Computed values

sulfur interstitial in the subsurface region of Al3Ti(110) (Al-terminated), 1.4 sulfur atoms per nm², in the most stable of the sites lying 2.15 to 5 Å under the surface
functional: rev-vdW-DF2
remark: metastable, as a structure with a displaced host atom lies over 1 eV lower
height h of S above the top atoms of the bare surface: -5.19 Å
S–Ti nearest-neighbour distance: 2.19 Å
S–Al nearest-neighbour distance: 2.27 Å
q_Bader(S): -2.12 e

subsurface interstitial S under the Al-terminated γ-TiAl(110) surface, indices of the four-atom cell, 1.5 S atoms/nm², most stable site 2.15 to 5 Å deep
functional: rev-vdW-DF2
remark: metastable, as a structure with a displaced host atom lies lower
height h of S above the top atoms of the bare surface: -5.41 Å
S–Ti nearest-neighbour distance: 2.24 Å
S–Al nearest-neighbour distance: 2.30 Å
q_Bader(S): -1.99 e

transition state of sulfur in-diffusion at the silicon-terminated IrSi(011) surface, b < a < c, 1.3×10¹⁴ S atoms/cm², between the most stable surface site and the most stable subsurface site ≤ 2.15 Å deep
functional: rev-vdW-DF2
remark: a whole plane shifted sideways, so it may depend on the slab's size; the saddle leads to a state with a displaced host atom
height h of S above the top atoms of the bare surface: -1.62 Å
S–Si nearest-neighbour distance: 2.19 Å
S–Ir nearest-neighbour distance: 2.24 Å
q_Bader(S): -0.87 e

transition state for diffusion of S into the stepped Ru(10-15) surface, θ_S = 1.0 atoms/nm², between the lowest surface minimum and the lowest subsurface minimum at depth ≤ 2.15 Å
functional: rev-vdW-DF2
remark: the saddle leads to a state with a displaced host atom
height h of S above the top atoms of the bare surface: -0.92 Å
S–Ru nearest-neighbour distance: 2.15 Å
q_Bader(S): -0.39 e

transition state of sulfur in-diffusion at the silicon-terminated ZrSi2(021) surface, axes c < a < b, 1.6 S atoms/nm², between its most stable site up to 2.58 Å deep and that 2.58 to 5.16 Å deep
functional: rev-vdW-DF2
remark: the saddle leads to a state with a displaced host atom
height h of S above the top atoms of the bare surface: -5.57 Å
S–Si nearest-neighbour distance: 2.18 Å
S–Zr nearest-neighbour distance: 2.47 Å
q_Bader(S): -1.50 e

interstitial S atom beneath the Ti(0001) surface, 1.9 sulfur atoms per nm², in the most stable of the sites lying 2.15 to 4.3 Å under the surface
functional: rev-vdW-DF2
remark: magnetic, but relaxed without spin
height h of S above the top atoms of the bare surface: -3.22 Å
S–Ti nearest-neighbour distance: 2.31 Å
q_Bader(S): -1.66 e

atomic S on the Si/Ti-terminated C54-TiSi2(131) surface, with a < b < c, S at 1.4 atoms/nm², most stable configuration
functional: rev-vdW-DF2
height h of S above the top atoms of the bare surface: 1.48 Å
S–Si nearest-neighbour distance: 2.17 Å
S–Ti nearest-neighbour distance: 2.47 Å
q_Bader(S): -1.12 e